Simulation summary

r2SCAN+rVV10 run on pristine Ru(0001), reaction [C5H6O2]H* + Hf(NEtMe)4 → [C5H6O2]Hf(NEtMe)3* + HNEtMe (Hf(NEtMe)4 = tetrakis(ethylmethylamido)hafnium) at a full inhibitor layer of acetylacetone (enol) (bound by Hacac → C5H7O2* + ½ H2; 2.5 per nm²), cell footprint 1.57 nm² (remark: not checked against measurements; the top may be a constrained point on the way into the layer) finished: transition-state level, with the zero of energy at the separated reactants = -0.42 eV, surface reaction barrier starting from the adsorbed state = 0.73 eV
scalar-relativistic r2SCAN run on an isolated pair of neutral S and Tl atoms, lowest electronic state found, spin-unrestricted finished: N↑ − N↓ at 2.2 Å separation = 1